First-principles data

According to r2SCAN meta-GGA, MgIr2Ga (P4/mmm) has an interband ε2 (0.5 eV) of 26, an interband ε2 (0.75 eV) of 15, an interband ε2 (1 eV) of 6.9, an interband ε2 (1.25 eV) of 5.3, an interband ε2 (1.5 eV) of 6.2 and an interband ε2 (2 eV) of 13.
At the r2SCAN meta-GGA level, Sc5Ru4Rh (P4/mmm) shows a permittivity at 633 nm (ε1) of 3.6 and a permittivity at 633 nm (ε2) of 8.7.
According to r2SCAN meta-GGA, LaYMo2C3 (Cm) has a colour CIELAB (L*) of 71, a colour CIELAB (a*) of 0.00, a colour CIELAB (b*) of 1 and a colour CIELAB (C*) of 1.
According to r²SCAN+rVV10, Cs3La2TbS6 (C2/m) (remark: 4f levels left out) has an energy above hull of 8 meV/atom and a density of 4.57 g/cm³.
According to r²SCAN+rVV10, BaAg2AlSe4 (I222) has an elastic constant (C11) of 100 GPa, an elastic constant (C12) of 50.5 GPa, an elastic constant (C13) of 31.6 GPa, an elastic constant (C22) of 79.8 GPa, an elastic constant (C23) of 27.6 GPa and an elastic constant (C33) of 60.6 GPa.
At the r²SCAN+rVV10 level, Na3CeSn2Se6 (C2/m) shows a states at the Fermi level of 0.45 per eV per atom.
At the r²SCAN+rVV10 level, C7H12N6 (P-1) shows a volume of 7.8 Å³ per atom.
At the r2SCAN meta-GGA level, Sr2AuZn (P21/m) shows a wavelength (dip in reflectance) of 410 nm and a reflectance (dip in reflectance) of 40 %.
At the r2SCAN meta-GGA level, Nb15Mo (Cmmm) shows an elastic constant (C44) of 61.8 GPa, an elastic constant (C55) of 12.3 GPa and an elastic constant (C66) of 6.0 GPa.
At the r²SCAN+rVV10 level, Ca3CdBr8 (R-3m) shows a mean electron mass of 0.63 electron masses.
At the r2SCAN meta-GGA level, Sc8As3NS3 (R-3m) shows an interband ε2 (0.5 eV) of 40, an interband ε2 (0.75 eV) of 15, an interband ε2 (1 eV) of 16, an interband ε2 (1.25 eV) of 12, an interband ε2 (1.5 eV) of 8.4 and an interband ε2 (2 eV) of 6.8.
At the r²SCAN+rVV10 level, K2PdAt4 (P4/mmm) shows a distance to the next valence band of 0.50 eV.
According to r²SCAN+U, Mn2InGaO6 (R3) has an electrons per atom (filled shells, Ga 4s) of 0.5, a band centre from the valence band top (filled shells, Ga 4s) of -6.96 eV, an electrons per atom (filled shells, Ga 4p) of 0.7, a band centre from the valence band top (filled shells, Ga 4p) of -5.07 eV, an electrons per atom (filled shells, O 2p) of 5.0 and a band centre from the valence band top (filled shells, O 2p) of -3.92 eV.
According to r2SCAN meta-GGA, Sc2RuGe2 (C2/m) has a field gradient Vzz (Ru) of 5.04 ×10²¹ V/m², a field gradient's asymmetry (Ru) of 0.67, a quadrupole coupling size (Ru) of 56.1 MHz and a highest NQR line (Ru) of 15.7 MHz.
At the r2SCAN meta-GGA level, Ca3Ni4Ge4 (I-43m) shows a states at the Fermi level per eV per atom of its element (Ca 3d) of 0.41, a states at the Fermi level per eV per atom of its element (Ni 3d) of 0.92, a states at the Fermi level per eV per atom of its element (Ge 4s) of 0.024 and a states at the Fermi level per eV per atom of its element (Ge 4p) of 0.57.
At the r2SCAN meta-GGA level, YSc3Se6 (P21/m) shows a r2SCAN gap without the coupling of 0.77 eV.